At the DD-PBE0 on HSE06 geometries level, C on N's site next to C on N's site in wurtzite AlN [P63mc] (charge -1, spin 1/2, about Cs symmetry) shows a summed spin population Σρ(Al) of 0.15 electrons, a summed spin population Σρ(C) of 0.74 electrons and a summed spin population Σρ(N) of 0.11 electrons.